* Mn on the Ni site at the (101) twin boundary in MnP-type NiSi, 0.99 solutes per nm² of boundary: PBEsol + Landauer transport (remark: the same calculation in r2SCAN missed its lab check on pure metals' clean boundaries; a lower structure may exist; the solute hardly binds there; the solute's site lies off the boundary plane; the functionals differ widely on the added resistance; what a magnetic solute adds depends strongly on the functional; may not be converged) specific resistance of one spin channel alone (spin up) 2.77 fΩ m², specific resistance of one spin channel alone (spin down) 3.39 fΩ m²